First-principles data

r²SCAN+U predicts that CuB4O7 (space group Cmcm) (element: Cu) has a main component Vzz of the copper EFG tensor of -18.22 10²¹ V/m², a field-gradient asymmetry (Vxx − Vyy)/Vzz at the Cu nucleus of 0.03, a CQ(⁶³Cu) of 96.91 MHz and a nuclear quadrupole resonance (NQR) frequency of copper-63 of 48.46 MHz.